Task: estimate the r2SCAN+rVV10 result for CuSe2 (010)/BiS2 (110) (remark: this method failed a lab check: work of separation).
Answer: interface separation energy 0.35 J/m^2

Q: What does r2SCAN+rVV10 give for F-43m Li2AgSb(110) on Pnma Sb2Se3(100)?
A: The interface separation energy is 0.46 J/m^2, the shortest distance across the interface is 2.42 Å and the interface dipole barrier is -0.89 eV.